{"compound": "TaHf₅C₄", "space_group": "#12", "method": "DFT-r2SCAN", "rigidity modulus [GPa]": 73, "modulus of elasticity [GPa]": 195}
{"compound": "La2NiRh2", "space_group": "Cmce", "method": "DFT-r2SCAN", "rigidity modulus [GPa]": 12, "modulus of elasticity [GPa]": 34}